## Nb2MnFeIr2Al2 (P-4m2, No. 115), +0.75% (001) biaxial strain
PBEsol+SOC results
density of states within about 0.2 eV of the Fermi energy: 0.281 states/eV per atom
largest atomic spin magnetic moment: 1.212 Bohr magnetons
largest orbital moment magnitude on any atom: 0.014 Bohr magnetons

## ruthenium nickel platinum silicide (Ru2NiPtSi2) (P4/mmm, No. 123)
LAK results
density of states within about 0.2 eV of the Fermi energy: 0.712 states/eV per atom

## intermetallic Sc2PtCu2 (I4/mmm, No. 139), uniaxial ε_[110] = -2.4%, ε⊥ = 0
r2SCAN+SOC results
density of states within about 0.2 eV of the Fermi energy: 0.352 states/eV per atom

## Mg5Zr4 (I4/mmm), -1% biaxial strain in the (110) plane
r2SCAN+D3(BJ) results
density of states within about 0.2 eV of the Fermi energy: 0.610 states/eV per atom
E_strain: 1.391 meV atom⁻¹
average in-plane stress (tensile positive): -0.997 GPa

## YTi2N3 (I4/mmm), +2% biaxial strain in the (001) plane
SCAN results
remark: doubtful: the average over energy may be far from the value at the Fermi level itself, and can even change the other way
density of states within about 0.2 eV of the Fermi energy: 0.410 states/eV per atom

## intermetallic Mn4Pt2CuAg (C222, No. 21), +2% (001) biaxial strain
r2SCAN results
density of states within about 0.2 eV of the Fermi energy: 0.357 states/eV per atom
largest atomic spin magnetic moment: 3.829 Bohr magnetons

## AlB2-type NbB2 (P6/mmm), +6.75% shear strain between [1-100] and [11-20]
r2SCAN results
density of states within about 0.2 eV of the Fermi energy: 0.331 states/eV per atom
average electron speed at the Fermi level: 8.341 10⁵ m/s
E_strain: 32.57 meV atom⁻¹
tangential stress: 16.65 GPa

## W2S3 (P21/m), +0.5% biaxial strain in the (001) plane
MVS results
density of states within about 0.2 eV of the Fermi energy: 0.253 states/eV per atom

## titanium cobalt arsenide (TiCo2As2) (P-3m1, No. 164), uniaxially strained by +0.5% along [1-100]
r2SCAN results
density of states within about 0.2 eV of the Fermi energy: 0.731 states/eV per atom
E_strain: 0.145 meV atom⁻¹
uniaxial stress (tension positive): 0.776 GPa

## palladium sulfide (Pd3S) (Cmcm, No. 63)
WC results
density of states within about 0.2 eV of the Fermi energy: 0.386 states/eV per atom

## palladium boride (Pd2B) (Pnnm, No. 58), external pressure of 4 GPa
WC results
density of states within about 0.2 eV of the Fermi energy: 0.275 states/eV per atom

## intermetallic Hf4Zr2InBi2 (Amm2, No. 38)
SCAN+rVV10 results
density of states within about 0.2 eV of the Fermi energy: 0.363 states/eV per atom

## HfZr4C4O (I4/mmm, No. 139)
r2SCAN results
density of states within about 0.2 eV of the Fermi energy: 0.175 states/eV per atom

## barium lanthanum iridium oxide (Ba2LaIrO6) (C2/m, No. 12)
PBEsol results
density of states within about 0.2 eV of the Fermi energy: 0.352 states/eV per atom
spin polarization near EF: -90.90 %
largest atomic spin magnetic moment: 0.839 Bohr magnetons

## BaYSb (I4/mmm), on the lattice of BaYBi
r2SCAN results
density of states within about 0.2 eV of the Fermi energy: 1.293 states/eV per atom

## Cr4Zn2CP (P-3m1, No. 164)
MVS results
density of states within about 0.2 eV of the Fermi energy: 0.914 states/eV per atom
spin polarization near EF: -19.48 %

## intermetallic TaHf2Cr4Mo (Pmmm, No. 47), constrained to the TaNb2Cr4Mo lattice
PBEsol results
density of states within about 0.2 eV of the Fermi energy: 1.101 states/eV per atom
G_Hill: 55.21 GPa
VRH-averaged elastic modulus E: 153.4 GPa
νH: 0.389
polycrystalline longitudinal sound velocity: 4.958 km/s
polycrystalline transverse sound velocity: 2.113 km/s

## Tl3GaAlSb5 (Imm2), +1.6% biaxial strain in the (010) plane, other dimensions held
PBEsol results
density of states within about 0.2 eV of the Fermi energy: 0.086 states/eV per atom
E_strain: 4.815 meV atom⁻¹
average in-plane stress (tensile positive): 1.425 GPa

## LaCe2SnO (P4/mmm)
PBEsol+SOC results
density of states within about 0.2 eV of the Fermi energy: 2.267 states/eV per atom
largest atomic spin magnetic moment: 0.577 Bohr magnetons
largest orbital moment magnitude on any atom: 0.296 Bohr magnetons

## intermetallic SrPd5Ga2 (Immm, No. 71), +1.2% (100) biaxial strain
HSE06 results
density of states within about 0.2 eV of the Fermi energy: 0.244 states/eV per atom
E_strain: 2.619 meV atom⁻¹
average in-plane stress (tensile positive): 1.825 GPa

## Y2AsBi (P4/mmm, No. 123)
LDA results
density of states within about 0.2 eV of the Fermi energy: 0.119 states/eV per atom

## beryllium copper lead sulfide (BeCu2PbS4) (I-42m, No. 121)
LDA results
density of states within about 0.2 eV of the Fermi energy: 0.362 states/eV per atom

## intermetallic La5CoSn (P4/mmm, No. 123)
LDA results
density of states within about 0.2 eV of the Fermi energy: 1.327 states/eV per atom

## intermetallic VPtAl (P6_3/mmc, No. 194)
AM05+SOC results
density of states within about 0.2 eV of the Fermi energy: 1.194 states/eV per atom
largest atomic spin magnetic moment: 0.295 Bohr magnetons
largest orbital moment magnitude on any atom: 0.012 Bohr magnetons